tetragonal Sr₂MgPd₃Ge₄ in P4̄m2, #115 was studied in r²SCAN, where its elastic constant (C11) equals 126 GPa, its elastic constant (C12) equals 44.7 GPa, its elastic constant (C13) equals 68.6 GPa, its elastic constant (C33) equals 120 GPa, its elastic constant (C44) equals 41.9 GPa and its elastic constant (C66) equals 23.9 GPa.

Within r2SCAN+rVV10, orthorhombic K₂CuBr₂Cl₂ in Cmmm, #65 is found to have an electron effective mass of 4.90 electron masses.

monoclinic YAuSnTe₃ in P2₁/m, #11 was studied in r2SCAN+rVV10, where its mean Bader basin volume (Y) equals 15.8 Å³, its mean Bader basin volume (Au) equals 25.1 Å³, its mean Bader basin volume (Sn) equals 25.8 Å³ and its mean Bader basin volume (Te) equals 37.5 Å³.

cubic KSrHgBi in F4̄3m, #216 was studied in r2SCAN+rVV10, where its formation energy equals -0.71 eV per atom.

Cs2S in P63/mmc was studied in HSE, where its theoretical band gap equals 3.24 eV.

triclinic Rb₇DyFe₆O₂(PO₄)₈ in P1̄, #2 was studied in r2SCAN+U shifted to the HSE06 gap (remark: 4f levels left out), where its onset of direct absorption at 1 per μm equals 3.89 eV, its theoretical onset above band gap equals 0.16 eV, its onset of direct absorption at 10 per μm equals 3.95 eV, its direct absorption at 589 nm equals 0.00 per μm and its efficiency of an ideal solar cell 0.5 μm thick by direct absorption equals 0.2 %.

SrAu2GeSe2S2 in C2 was studied in r2SCAN+rVV10, where its elastic constant (C11) equals 58.1 GPa, its elastic constant (C12) equals 22.7 GPa, its elastic constant (C13) equals 30.6 GPa, its elastic constant (C22) equals 52.7 GPa, its elastic constant (C23) equals 18.3 GPa and its elastic constant (C33) equals 62.4 GPa.

K2TlBiF6 in R3 was studied in r²SCAN, where its mean Bader charge (K) equals 0.90 e, its mean Bader charge (Tl) equals 0.87 e, its mean Bader charge (Bi) equals 2.19 e and its mean Bader charge (F) equals -0.81 e.

tetragonal AgGaAl₅ in P4/mmm, #123 was studied in r²SCAN, where its field gradient Vzz (Ag) equals -6.16 ×10²¹ V/m², its field gradient's asymmetry (Ag) equals 0.00, its field gradient Vzz (Ga) equals 0.40 ×10²¹ V/m², its field gradient's asymmetry (Ga) equals 0.00, its quadrupole coupling size (Ga) equals 1.67 MHz and its highest NQR line (Ga) equals 0.836 MHz.

tetragonal Na₅Nd₄Si₄O₁₆F in I4̄, #82 was studied in r²SCAN, where its electrons per atom (filled shells, F 2p) equals 5.6 and its band centre from the valence band top (filled shells, F 2p) equals -3.19 eV.

Within r2SCAN+U, Mn4(PO4)3 in Cc is found to have a log moment slope with log volume of 0.05 and a hydrostatic bulk modulus of 101 GPa.

Cs2Be2AsP in Cm was studied in r2SCAN+rVV10 shifted to the HSE06 gap, where its refractive index at 589 nm (at 30° from c) equals 2.28, its refractive index at 589 nm (at 47° from a) equals 2.73 and its refractive index at 589 nm (along b) equals 2.90.

Within r²SCAN, CoGa3 in Cmcm is found to have a largest spin moment within a sphere of 0.71 μB.

SrRh2(P2O7)2 in P-1 was studied in r²SCAN, where its elastic constant (C11) equals 150 GPa, its elastic constant (C12) equals 65.5 GPa, its elastic constant (C13) equals 71.7 GPa, its elastic constant (C22) equals 186 GPa, its elastic constant (C23) equals 68.3 GPa and its elastic constant (C33) equals 130 GPa.

PdPtF5 in C2/c was studied in r²SCAN, where its states at the Fermi level equals 0.12 per eV per atom.

tetragonal Ba₂Pd₄AuGe₃ in P4̄m2, #115 was studied in r²SCAN, where its absorption of a small sphere in water (400 to 700 nm) equals 28 μm²/μm³ and its absorption of a small sphere in water (700 to 1350 nm) equals 6.6 μm²/μm³.